Crystal	Symmetry	Case	Theory	Remark	Result
CuBO2	I-4	-	DFT (r2SCAN)	-	density 3.57 g/cm³; energy above competing phases 299 meV/atom; cohesive energy 5.47 eV/atom
Ag3AlP2	P1	-	r²SCAN+rVV10	-	volume 18.6 Å³/atom
HfSnWSe$_{6}$	P1, No. 1	-	r²SCAN+rVV10	-	density 6.98 g/cm³; energy above competing phases 38 meV/atom; cohesive energy 4.69 eV/atom; states at Fermi level 0.03 per eV per atom
Cu15Fe3Sc16AlTiO38N	Cm	-	r²SCAN+U	the magnetic order is undecided	magnetic moment 0.07 μB/atom
Ni$_{5}$Mn$_{4}$Al$_{6}$Ge$_{3}$O$_{24}$	C2/m, No. 12	-	DFT (r2SCAN)	-	density 5.05 g/cm³; energy above competing phases 17 meV/atom; cohesive energy 5.52 eV/atom
TiCrGe	I4/mmm	-	DFT (r2SCAN)	-	shear modulus 75 GPa; Young's modulus 186 GPa
Li$_{4}$ZnTi$_{8}$V$_{4}$N$_{17}$	I4/m, No. 87	-	DFT (r2SCAN)	-	density 4.97 g/cm³; cohesive energy 5.68 eV/atom; states at Fermi level 0.202 per eV per atom
TiCr$_{2}$Al	Fm$\bar{3}$m, No. 225	-	DFT (r2SCAN)	-	magnetic moment 0.25 μB/atom
HgGeMoBr$_{6}$	P$\bar{1}$, No. 2	-	r²SCAN+rVV10	-	calculated band gap 1.92 eV
CuHgO$_{2}$	C2/m, No. 12	-	r²SCAN+U+rVV10, by a search for non-collinear orders	-	net moment with spins free to turn 0.00 μB per formula unit
Mn$_{3}$InGaAs$_{4}$	P3m1, No. 156	-	r²SCAN+rVV10	-	formation energy -0.24 eV/atom
NdTi$_{5}$Sb	R3m, No. 160	nonmagnetic calculation	DFT (r2SCAN)	-	volume 21.3 Å³/atom
GdCd4O(BO3)3	Cm	-	DFT (r2SCAN)	-	largest atomic moment 6.84 μB; magnetisation 0.00 T; lead of parallel spins over the best other order -2 meV per magnetic atom
In$_{2}$Ge	P$\bar{3}$m1, No. 164	-	DFT (r2SCAN)	-	density 6.68 g/cm³; cohesive energy 2.79 eV/atom; states at Fermi level 0.39 per eV per atom
Tb$_{2}$CuO$_{4}$	Cmce, No. 64	-	derived from the RPA on the spins' coupling (on r²SCAN+U's orbitals)	-	lead of the best antiparallel order over parallel spins by the RPA 184 meV per magnetic atom
LaMoN$_{3}$	C2/c, No. 15	-	DFT (r2SCAN)	-	density 5.63 g/cm³; energy above competing phases -10 meV/atom; cohesive energy 5.89 eV/atom